{"compound": "Zr₃NbN₄", "space_group": "R-3m", "system": "Ta_Nb center, 1 out of 4", "method": "PET-MAD-S 1.6 (machine-learned potential)", "substitution energy [eV]": 0.16}
{"compound": "Sc₃PdO (110)", "space_group": "Cmcm", "system": "12.7 Å thin film", "method": "HSE", "work function [eV]": 3.36}
{"compound": "Zr₂S (11-20)", "space_group": "P-3m1", "system": "3.5 Å thin film", "method": "r2SCAN+SOC", "surface energy [J/m²]": 1.69}
{"compound": "CrSeBr", "space_group": "P3m1", "system": "neutral Cr vacancy, 27-atom cell", "method": "HSE", "remark": "doubtful", "computed widest gap near the Fermi level [eV]": 0.471, "computed gap between filled and empty levels [eV]": 0.471, "net spin moment of the cell [μB]": 21, "largest spin moment on one atom [μB]": 3.212}
{"compound": "Ga4Al4Te3Se5", "space_group": "P3m1", "system": "P substituting for Se (site 2 of 5), 1 in 20", "method": "PBEsol+D3", "remark": "doubtful: it includes the strain energy of another functional's geometry", "substitution energy [eV]": 1.41}
{"compound": "BaMg₂As₂", "space_group": "I4/mmm", "system": "Liᵢ× center, simulation box of 45 atoms", "method": "r2SCAN+D3(BJ)-ATM", "computed widest gap near the Fermi level [eV]": 0.939, "computed gap between filled and empty levels [eV]": 0.000}
{"compound": "SnGe₂SiSe₇S", "space_group": "P1", "method": "PET-OMat-S (machine-learned potential)", "volume [Å³ per atom]": 30.1}
{"compound": "Bi3SbSeTe5", "space_group": "R3m", "system": "S substituting for Se, 1 in 4", "method": "r2SCAN+D3(BJ)", "lattice constant a [Å]": 4.317, "lattice constant c [Å]": 61.69, "mean distance from the doped site to its 3 nearest neighbours [Å]": 2.774, "change in volume per atom [%]": -0.407}
{"compound": "Zr4C3P", "space_group": "R-3m", "system": "(11-20) surface, 8.4 Å film", "method": "r2SCAN+SOC", "computed band gap [eV]": 0.00}
{"compound": "Rb2AgPS4", "space_group": "P-1", "system": "(001) surface, 10.1 Å film", "method": "HSE", "ionization energy [eV]": 4.68}
{"compound": "YHOS (010)", "space_group": "P2₁/m", "system": "7.7 Å thin film", "method": "MACE-MPA-0 (machine-learned potential)", "surface energy [J/m²]": 0.67}
{"compound": "Ca₂Pt₃Zn", "space_group": "R-3m", "system": "Hᵢ× center, simulation box of 24 atoms", "method": "r²SCAN", "density of states within about 0.4 eV of the Fermi level [states/eV per atom]": 0.323}
{"compound": "Mg₃PtGa₃Ge₂ (10-10)", "space_group": "P-62m", "system": "5.8 Å thin film", "method": "GGA-PBEsol", "surface energy [J/m²]": 0.94}
{"compound": "Ta₃NbPt₁₂", "space_group": "Fmm2", "method": "GGA-PBEsol", "formation energy [eV per atom]": -0.73}
{"compound": "Cu₃Ag₄AuAl", "space_group": "Cm", "method": "PET-OMat-S (machine-learned potential)", "bulk modulus [GPa]": 107}
{"compound": "MgSc₅Ir₄", "space_group": "P4/mmm", "method": "r2SCAN-L", "remark": "doubtful: it includes the strain energy of another functional's geometry", "formation energy [eV per atom]": -0.90}